DFT results

According to RPBE on rescaled r²SCAN geometries, a free-standing 1.54 nm diameter [2-1-10] nanowire of WC [P-6m2] (52 atoms per repeat, as W26C26, in a competing spin state with moments of up to 0.1 μB that sum to 0.1 μB) (remark: functionals differ widely on its moments; its moments gain little, and may vanish with more k-points) has an energy per 52-atom cell above the magnetic state with local moments of up to 0.09 μB totaling 0.17 μB of 0.001 eV.